DFT results

| Crystal | Symmetry | Functional | Static dielectric constant κ |
|---|---|---|---|
| GdScS3 | Pnma | r2SCAN and PBEsol | 22.3 |
| tetragonal Hg2GeSiP4 | I-4, No. 82 | r²SCAN | 17.4 |
| orthorhombic Cu2GeS3 | Cmc21, No. 36 | r²SCAN | 12.4 |
| alpha-MnMoO4-type CrVO4 | - | r2SCAN+U and HSE06 | 9.7 |
| orthorhombic NH4LiBeF4 | Pna21, No. 33 | r²SCAN | 5.7 |
| trigonal AlSiTe3 | P-31m, No. 162 | r2SCAN and r2SCAN+rVV10 | 13.3 |
| rhombohedral AlIrF6 | R-3, No. 148 | r²SCAN | 4.6 |
| monoclinic Ba2Cu2ZrS5 | C2/m, No. 12 | r²SCAN | 28.2 |
| BaCa2Ge3O9 | P-1 | r²SCAN | 11.1 |
| K2SnSe3 | P-1 | r2SCAN and r2SCAN+rVV10 | 7.5 |
| YFe(AsO4)2 | I-4m2 | r2SCAN+U and HSE06 | 28.4 |
| triclinic CaLaFeWO6 | P1, No. 1 | r2SCAN+U and HSE06 | 22.8 |